Computed values

According to RPBE//rev-vdW-DF2, the fragmentation of surface-bound SiClN(C(CH3)(NCH(CH3)2))(CH(CH3)2) into surface-bound SiN(C(CH3)(NCH(CH3)2))(CH(CH3)2) and one Cl adatom on silicon-terminated CoSi2(111) (remark: the saddle is mainly another motion than the bond's breaking) has an activation barrier relative to the adsorbed reactant of 0.78 eV.
According to r2SCAN+rVV10//rev-vdW-DF2, the formation of SiCl2* and Me-amd* from SiCl2N(C(CH3)(NCH3))(CH3)* on the Ni-terminated (100) facet of δ-Ni2Si (indexed with b < a < c) (Me-amd: N,N'-dimethylacetamidinate) (remark: the same calculation in rev-vdW-DF2 missed its lab check) has an activation barrier relative to the adsorbed reactant of 0.33 eV.
According to RPBE//rev-vdW-DF2, the dissociation of SiI3OC(CH3)(CHC(CH3)(O))* into SiI2OC(CH3)(CHC(CH3)(O))* and I* on Ru/Si-terminated RuSi(110) (CsCl structure) (remark: a lower, chelated state may have been missed; it probably has a faster way to split; the reactant is unbound in this method, so this means little) has an activation barrier relative to the adsorbed reactant of 0.19 eV.
At the rev-vdW-DF2 level, the reaction CH2NCH* → CH2N* + CH* on Mo/Si-terminated tetragonal MoSi2(110) (remark: this method missed its lab check) shows an activation barrier relative to the adsorbed reactant of 0.92 eV.
At the optB88-vdW//rev-vdW-DF2 level, the reaction RhH(PF3)4* → Rh(PF3)4* + H* on Si-terminated MnP-type RhSi(011) (axes b < a < c) (remark: the same calculation in rev-vdW-DF2 missed its lab check) shows an activation barrier relative to the adsorbed reactant of 0.33 eV and a transition-state energy relative to the gas-phase reactant of -0.53 eV.
At the r2SCAN+rVV10//rev-vdW-DF2 level, the elementary step CH3N(CH3)CH2CN(CH3)CH3* + * → CH3N(CH2)CH2CN(CH3)CH3* + H* on Co(0001) (remark: the same calculation in rev-vdW-DF2 missed its lab check) shows an activation barrier relative to the adsorbed reactant of 0.87 eV.
At the RPBE//rev-vdW-DF2 level, the reaction SiHOCH(CH2N(CH3)2)(CH3)* → SiOCH(CH2N(CH3)2)(CH3)* + H* on Ni/Si-terminated NiSi(010) (axes b < a < c) (remark: the surface itself rearranges; the barrier may be too low, as DFT didn't follow the whole path) shows an activation barrier relative to the adsorbed reactant of 0.61 eV.
At the optB88-vdW//rev-vdW-DF2 level, the reaction Ni(CO)4* → Ni(CO)3* + CO* on Al/Ni-terminated NiAl(110) precovered with 12.8 Al per nm² (0.94 nm² cell) (remark: the same calculation in rev-vdW-DF2 missed its lab check on clean surfaces' barriers; the surface itself rearranges; an adsorbed state may be short-lived; the saddle has no imaginary mode on a rigid slab) shows an activation barrier relative to the adsorbed reactant of 0.50 eV.
At the rev-vdW-DF2 level, the elementary step BCl2* + * → BCl* + Cl* on W(110) (remark: this method missed its lab check) shows an activation barrier relative to the adsorbed reactant of 0.06 eV.
According to rev-vdW-DF2, the reaction SiCH3* → CH3* + Si* on Si-terminated tetragonal WSi2(112) (remark: this method missed its lab check) has an activation barrier relative to the adsorbed reactant of 1.08 eV.
At the RPBE//rev-vdW-DF2 level, the elementary step CHC(CF)O* + * → CHC(C)O* + F* on Cu(111) shows an activation barrier relative to the adsorbed reactant of 1.00 eV.
At the r2SCAN+rVV10//rev-vdW-DF2 level, the elementary step Mo(CH3C(CH2)(CH3)N)(ads) → Mo(ads) + CH3C(CH2)(CH3)N(ads) on the Mo(111) surface (remark: the same calculation in rev-vdW-DF2 missed its lab check) shows an activation barrier relative to the adsorbed reactant of 0.92 eV.
According to optB88-vdW//rev-vdW-DF2, the decomposition of surface-bound CHC to surface-bound C2 and H on Ru(0001) with 11.8 coadsorbed F atoms per nm² (1.02 nm² cell) (remark: the same calculation in rev-vdW-DF2 missed its lab check on clean surfaces' barriers; the layer rearranges into a higher form than its reference, and a lower one may exist) has an activation barrier relative to the adsorbed reactant of 1.96 eV, a reverse activation barrier from the separately adsorbed products of 0.36 eV and a ΔE_TS relative to the clean surface (gas-phase reference for both) of 2.55 eV.
According to RPBE//rev-vdW-DF2, loss of one Cl atom from adsorbed Al(C2H5)2Cl to the surface, forming Al(C2H5)2* and Cl*, on Al-terminated Al3Ta(110) has an activation barrier relative to the adsorbed reactant of 0.35 eV and a transition-state energy relative to the gas-phase reactant of -0.18 eV.
At the optB88-vdW//rev-vdW-DF2 level, the reaction CHC* → C2* + H* on Si-terminated Mo5Si3(110) (remark: the same calculation in rev-vdW-DF2 missed its lab check; the barrier may be far too high, as the path may not begin at the reactant's lowest pose) shows an activation barrier relative to the adsorbed reactant of 1.69 eV.
According to rev-vdW-DF2, the dissociation step Al(CH3CH(CH2)CH3)2F(ad) → Al(CH3CH(CH2)CH3)2(ad) + F(ad) on the Al/Rh-terminated RhAl(110) slab (remark: this method missed its lab check) has an activation barrier relative to the adsorbed reactant of 0.85 eV and a transition-state energy relative to the gas-phase reactant of -1.26 eV.
At the r2SCAN+rVV10//rev-vdW-DF2 level, SiCl2F2* decomposition to SiClF2* + Cl* on the Si termination of C49-TiSi2(021) in the a < c < b cell setting (remark: the same calculation in rev-vdW-DF2 missed its lab check; the saddle is mainly another motion than the bond's breaking) shows an activation barrier relative to the adsorbed reactant of 0.55 eV and a transition-state energy relative to the gas-phase reactant of 0.24 eV.
At the optB88-vdW//rev-vdW-DF2 level, the dissociation of adsorbed CH3C into adsorbed CH2C and H on Mo/N-terminated β-Mo2N(001) (remark: the same calculation in rev-vdW-DF2 missed its lab check) shows an activation barrier relative to the adsorbed reactant of 0.37 eV.
According to r2SCAN+rVV10//rev-vdW-DF2, the elementary step CH3CH2CHC* + * → CH2CH2CHC* + H* on Rh(211) (remark: the same calculation in rev-vdW-DF2 missed its lab check; the slab's lower magnetic state isn't used) has an activation barrier relative to the adsorbed reactant of 0.55 eV.
At the optB88-vdW//rev-vdW-DF2 level, loss of one H atom from adsorbed CH2NH to the surface, forming CHNH* and H*, on Si-terminated TaSi2(10-12) (remark: the same calculation in rev-vdW-DF2 missed its lab check; the surface itself rearranges) shows an activation barrier relative to the adsorbed reactant of 0.96 eV.
According to RPBE//rev-vdW-DF2, loss of one H atom from adsorbed (CH3)3CNH2 to the surface, forming (CH3)3CNH* and H*, on Si-terminated Mo3Si(110) has an activation barrier relative to the adsorbed reactant of 1.37 eV and a transition-state energy relative to the gas-phase reactant of 1.07 eV.
At the RPBE//rev-vdW-DF2 level, the elementary step Ir(CH3NC(CH3)NCH2)(ads) → Ir(ads) + CH3NC(CH3)NCH2(ads) on the Ir(111) surface shows an activation barrier relative to the adsorbed reactant of 1.23 eV.
At the r2SCAN+rVV10//rev-vdW-DF2 level, the surface reaction Ta(NH2)(HI)I3* → Ta(NH2)I3* + HI* on the N termination of ε-phase TaN(10-11) (remark: the same calculation in rev-vdW-DF2 missed its lab check; further bonds break past the saddle) shows an activation barrier relative to the adsorbed reactant of 0.24 eV.
According to RPBE//rev-vdW-DF2, the reaction Al(MeCp)(CH3)* → Al(CH3)* + (MeCp)* on Al/Sc-terminated Al3Sc(111) (remark: the saddle has no imaginary mode on a rigid slab; the top lies below the separated reactants or products) has an activation barrier relative to the adsorbed reactant of -0.04 eV.